{"compound": "RuSi", "space_group": "Pm-3m", "system": "vacancy-assisted rhenium migration, replacing ruthenium, with a ruthenium-site vacancy as its partner", "method": "PBEsol on r2SCAN geometries", "remark": "the same calculation in r2SCAN missed its lab check", "activation energy for diffusion with a frozen-in vacancy concentration [eV]": 4.47}
{"compound": "NbSi2", "space_group": "P6222", "system": "Pd migration by the vacancy mechanism, on Nb's site, paired with a vacancy of Nb", "method": "RPBE on r2SCAN geometries", "remark": "the same calculation in r2SCAN missed its lab check; an upper bound", "activation energy for diffusion with a frozen-in vacancy concentration [eV]": 4.32}
{"compound": "Ti5Si3", "space_group": "P63/mcm", "system": "vacancy-assisted rhodium migration, replacing titanium, with a titanium-site vacancy as its partner", "method": "PBEsol on r2SCAN geometries", "remark": "the same calculation in r2SCAN missed its lab check", "activation energy for diffusion with a frozen-in vacancy concentration [eV]": 2.60}
{"compound": "IrAl", "space_group": "Pm-3m", "system": "vacancy-assisted magnesium migration, replacing iridium, with an iridium-site vacancy as its partner", "method": "optB86b-vdW on r2SCAN geometries", "remark": "the same calculation in r2SCAN missed its lab check; an upper bound", "activation energy for diffusion with a frozen-in vacancy concentration [eV]": 4.51}
{"compound": "WC", "space_group": "P-6m2", "system": "vacancy-assisted beryllium migration, replacing carbon, with a carbon-site vacancy as its partner", "method": "DFT (r2SCAN)", "remark": "this method missed its lab check", "activation energy for diffusion with a frozen-in vacancy concentration [eV]": 2.90}
{"compound": "Ru2Al3", "space_group": "I4/mmm", "system": "vacancy-assisted lithium migration, replacing aluminum, with an aluminum-site vacancy as its partner", "method": "DFT (r2SCAN)", "remark": "this method missed its lab check; an upper bound", "activation energy for diffusion with a frozen-in vacancy concentration [eV]": 0.98}
{"compound": "MoC", "space_group": "P-6m2", "system": "vacancy-assisted tantalum migration, replacing molybdenum, with a molybdenum-site vacancy as its partner", "method": "PBEsol on r2SCAN geometries", "remark": "the same calculation in r2SCAN missed its lab check", "activation energy for diffusion with a frozen-in vacancy concentration [eV]": 2.99}
{"compound": "Ti2AlN", "space_group": "P63/mmc", "system": "vacancy-assisted germanium migration, replacing aluminum, with an aluminum-site vacancy as its partner", "method": "DFT (r2SCAN)", "remark": "this method missed its lab check", "activation energy for diffusion with a frozen-in vacancy concentration [eV]": 0.60}